| formula | space group | theory | result |
|---|---|---|---|
| ZrAlSi | Cmcm | linear response in r2SCAN | EPC constant λ 0.44 |
| Ta$_3$Te$_2$ | Cmme | r2SCAN+rVV10 | V/N 29.9 Å3/atom |
| CsAuSe | Cmcm | hybrid DFT (HSE06) | calculated E$_g$ (direct) 2.84 eV |
| CsBaI3 | P4/nmm | DFT (r2SCAN) | high-frequency dielectric constant 3.48 |